Computed values

LAK with a full core hole on r2SCAN geometries predicts that an O atom (neighbours Ga at 1.76 Å (which has 4 O), Ga at 1.79 Å (4 O)) in reduced-density amorphous InGaZnO₄ (ρ = 5.53 g cm⁻³) (quenched, defect-free, sample ID 5, 1 eV broadening applied, energy calibrant: measured ZnO peak) (remark: not checked against measurements; a learned potential made the glass) has an O K-edge XAS peak cross-section (1st of 2 peaks) of 1.07 Mb and a X-ray absorption cross-section σ at the 2nd of 2 O K-edge peaks of 0.39 Mb.